Q: What does HISS give for a Sc-for-Hf substitution (Sc(Hf)) in hafnon (hafnium silicate) (spin magnetic moments of 1 and 0 μB in charge states 0 and -1, respectively) (remark: the same atoms are lower as another defect; this method missed its lab check)?
A: The transition level above valence band (0/-1) is 0.90 eV and the transition level below conduction band (0/-1) is 7.31 eV.